Relaxed structures from a DFT study of In on Sn's site next to In on Sn's site in SnO2 (P42/mnm)

They can include metastable forms, forms that only their symmetry keeps from distorting, and reference structures, such as a clean host or a free molecule. Many lattices were held, and may come from another functional. Learned potentials proposed many of the starting structures, and made any amorphous part.

A supercell with the defect (2 In, 80 O and 38 Sn atoms, charge +1, net moment 3 μB), relaxed in HSE06:
120
Lattice="9.5191 -4.7596 -6.4013 -4.7596 -9.5191 6.4013 -9.5191 4.7596 -6.4013" pbc="T T T"
O 0.914 -0.886 -11.199
O 1.422 -3.274 -9.587
O -1.465 -1.45 -9.592
O -3.32 1.408 -9.591
O -3.83 -0.948 -8.075
O -5.748 0.973 -8.125
O -3.825 -5.694 -8.003
O -0.872 -3.91 -7.994
Sn -2.283 -2.486 -8.014
Sn 2.34 -2.342 -7.994
O 0.919 -0.876 -8.013
O 3.791 -3.813 -7.941
O -3.32 -3.284 -6.466
O -1.461 -1.374 -6.537
Sn -4.748 -9.465 -6.391
O -3.291 -8.037 -6.395
O 3.322 -6.254 -6.409
O -1.421 -6.244 -6.407
Sn 0.07 -4.831 -6.396
Sn 4.75 -4.782 -6.404
Sn -4.741 -4.748 -6.408
O 1.426 -3.286 -6.408
O 6.207 -3.324 -6.422
O -6.194 -1.528 -6.403
In -4.945 0.163 -6.398
O -3.271 1.438 -6.391
O -8.064 1.466 -6.405
O 3.788 -3.811 -4.865
In -2.192 -2.392 -4.871
O -5.691 -8.572 -4.795
O -0.915 -8.602 -4.803
O 3.87 -8.609 -4.805
Sn -7.182 -7.169 -4.818
Sn 2.409 -7.187 -4.801
Sn -2.351 -7.132 -4.799
Sn 7.132 -7.133 -4.779
O -3.809 -5.661 -4.788
O 0.997 -5.724 -4.79
O 5.66 -5.672 -4.798
O -0.862 -3.959 -4.804
O -5.644 -3.833 -4.777
Sn -7.14 -2.398 -4.811
Sn 2.332 -2.347 -4.815
O -8.578 -0.923 -4.816
O 0.862 -0.918 -4.814
Sn -7.179 2.42 -4.785
O -3.867 -0.944 -4.709
O -5.757 0.978 -4.678
Sn 4.66 -4.693 -3.281
O -1.481 -10.95 -3.183
Sn -4.769 -9.49 -3.201
Sn -0.004 -9.524 -3.2
Sn 4.769 -9.541 -3.199
O 1.471 -8.082 -3.197
O 6.221 -8.069 -3.192
O -3.301 -8.039 -3.209
O -6.29 -6.254 -3.21
O -1.429 -6.227 -3.194
O 3.341 -6.25 -3.181
Sn -4.85 -4.88 -3.206
Sn -9.532 -4.762 -3.207
Sn 0.047 -4.793 -3.199
O -8.042 -3.327 -3.21
O 1.428 -3.277 -3.214
O -10.955 -1.464 -3.205
O -6.174 -1.479 -3.217
Sn -9.488 -0.024 -3.215
O -3.298 1.432 -3.21
O -3.327 -3.348 -3.126
O -1.459 -1.419 -3.144
Sn -4.847 0.093 -3.124
Sn 2.384 -11.885 -1.601
O 0.91 -10.462 -1.602
O -0.909 -8.592 -1.6
O 3.831 -8.626 -1.612
O -5.672 -8.539 -1.622
Sn 2.376 -7.171 -1.59
Sn -7.173 -7.149 -1.582
Sn -2.361 -7.146 -1.605
O -8.619 -5.698 -1.608
O -3.822 -5.681 -1.623
O 0.942 -5.681 -1.587
O -5.657 -3.855 -1.624
O -10.439 -3.842 -1.603
O -0.943 -3.833 -1.623
Sn -11.883 -2.38 -1.606
Sn -7.119 -2.414 -1.609
Sn 2.345 -2.34 -1.617
O -8.546 -0.95 -1.62
O -3.86 -0.935 -1.616
O 0.906 -0.892 -1.588
Sn -2.3 -2.287 -1.533
O 3.299 -10.969 0.016
O -1.498 -10.942 0
Sn -4.77 -9.471 -0.02
Sn -0.01 -9.531 -0.001
O 1.459 -8.098 0.006
O -3.296 -8.044 -0.002
O -10.977 -6.231 0
O -6.21 -6.195 -0.012
O -1.452 -6.205 -0.008
Sn -9.523 -4.766 -0.002
Sn -4.727 -4.759 -0.008
Sn -0.005 -4.747 -0.003
O -8.042 -3.334 -0.008
O -3.281 -3.273 -0.005
O -1.441 -1.408 0.061
O 0.895 -10.473 1.6
O -5.698 -8.587 1.598
O -0.911 -8.586 1.595
Sn -7.137 -7.122 1.589
Sn -2.363 -7.134 1.596
O -8.604 -5.69 1.601
O -3.816 -5.678 1.595
O -0.92 -3.833 1.605
O -1.501 -10.938 3.176
Sn -4.768 -9.489 3.202
O -3.297 -8.055 3.194
O -6.219 -6.221 3.194
O -5.681 -8.569 4.81

A supercell with the defect (2 In, 80 O and 38 Sn atoms, charge +1, net moment 1 μB), relaxed in HSE06:
120
Lattice="9.5191 -4.7596 -6.4013 -4.7596 -9.5191 6.4013 -9.5191 4.7596 -6.4013" pbc="T T T"
O 0.889 -0.949 -11.111
O -1.416 -1.477 -9.617
O -3.338 1.486 -9.586
O 1.435 -3.349 -9.523
O -3.86 -5.699 -8.009
O -0.894 -3.853 -8.025
O 3.815 -3.834 -8.025
Sn -2.358 -2.413 -8.01
O -3.787 -0.95 -8.021
O 0.899 -0.935 -8.016
O -5.631 0.849 -7.994
Sn 2.459 -2.286 -7.933
O -8.079 1.476 -6.465
O -3.271 -8.082 -6.39
O -1.45 -6.195 -6.413
O 3.307 -6.206 -6.409
Sn -4.763 -4.766 -6.403
Sn 0.033 -4.759 -6.409
Sn 4.754 -4.747 -6.404
O -3.281 -3.334 -6.41
O 1.479 -3.272 -6.404
O 6.214 -3.293 -6.406
O -6.18 -1.485 -6.408
O -1.438 -1.495 -6.408
Sn -4.69 -0.072 -6.396
Sn -0.01 -0.023 -6.403
O -3.333 1.474 -6.408
In -6.954 2.365 -4.869
O -0.937 -8.587 -4.803
O 3.85 -8.585 -4.806
Sn 7.14 -7.157 -4.81
Sn -7.18 -7.1 -4.786
Sn -2.376 -7.122 -4.812
Sn 2.396 -7.135 -4.804
O -3.845 -5.69 -4.8
O 0.943 -5.677 -4.806
O 5.701 -5.683 -4.816
O -5.674 -3.843 -4.802
O -0.889 -3.849 -4.804
O 3.84 -3.834 -4.796
Sn -7.111 -2.372 -4.799
Sn -2.351 -2.427 -4.801
Sn 2.372 -2.373 -4.777
O -3.764 -0.963 -4.79
O -8.567 -0.9 -4.788
O 0.9 -0.912 -4.797
O -5.623 0.801 -4.804
O -5.756 -8.541 -4.679
Sn -0.009 -9.489 -3.199
Sn 4.747 -9.522 -3.207
O -3.297 -8.086 -3.21
O 1.463 -8.055 -3.207
O 6.238 -8.087 -3.21
O -6.241 -6.191 -3.183
O -1.459 -6.221 -3.207
O 3.323 -6.224 -3.205
Sn -4.763 -4.765 -3.2
Sn 0.01 -4.781 -3.199
Sn 4.791 -4.784 -3.215
Sn -9.529 -4.73 -3.2
O -8.061 -3.279 -3.209
O -3.289 -3.322 -3.197
O 1.463 -3.308 -3.191
O -11.05 -1.495 -3.209
O -6.188 -1.468 -3.193
O -1.42 -1.49 -3.181
Sn -9.608 -0.121 -3.206
Sn -4.713 -0.033 -3.199
O -3.331 1.483 -3.214
O -1.462 -10.938 -3.144
Sn -4.846 -9.425 -3.124
O 0.929 -0.948 -1.673
Sn 2.345 -11.859 -1.617
O 0.905 -10.411 -1.588
O -0.922 -8.57 -1.591
O 3.841 -8.602 -1.603
Sn -7.18 -7.101 -1.593
Sn -2.375 -7.125 -1.6
Sn 2.395 -7.14 -1.605
O -3.851 -5.702 -1.602
O 0.934 -5.694 -1.602
O -8.601 -5.636 -1.61
O -0.929 -3.867 -1.611
O -10.432 -3.781 -1.621
O -5.667 -3.833 -1.6
Sn 2.477 -2.486 -1.611
Sn -11.933 -2.39 -1.581
Sn -7.121 -2.387 -1.604
Sn -2.383 -2.412 -1.589
O -8.582 -0.921 -1.622
O -3.818 -0.921 -1.586
O -5.727 -8.571 -1.539
O -10.981 -6.135 -0.131
In 4.576 -14.117 0.004
O 3.301 -10.991 0
Sn 0.011 -9.465 0.01
O -3.311 -8.083 -0.021
O 1.469 -8.038 0.006
O -6.259 -6.182 0
O -1.461 -6.21 0.017
Sn -4.769 -4.771 -0.001
Sn -9.53 -4.712 -0.019
Sn 0.019 -4.748 -0.006
O -8.055 -3.286 -0.001
O -3.3 -3.339 0.007
O -1.434 -1.527 -0.002
O -1.441 -10.927 0.062
O -5.73 -8.57 1.537
O 0.914 -10.404 1.604
O -0.931 -8.573 1.606
Sn -2.423 -7.17 1.584
Sn -7.187 -7.105 1.587
O -8.658 -5.678 1.588
O -3.866 -5.714 1.601
O -0.88 -3.831 1.625
Sn -4.859 -9.453 3.121
O -1.464 -10.97 3.212
O -3.319 -8.111 3.212
O -6.261 -6.179 3.176
O -5.746 -8.547 4.679
